[r²SCAN+rVV10] bare InN(0001̄)-2×2 surface with In adatoms, reaction SiH4(g) → SiH3* + H* (dissociative adsorption; SiH3 goes to the N rest atom and H to the In adatom) at an adatom and the nearest rest atom (bare In and bare N), 1.30 nm² supercell: d(Si–N) at the TS (bond formed) = 1.89 Å, d(H–In) at the TS (bond formed) = 2.43 Å, d(Si–H) at the TS (bond cleaved) = 1.58 Å, lower limit of the transition-state imaginary frequency = 63 cm-1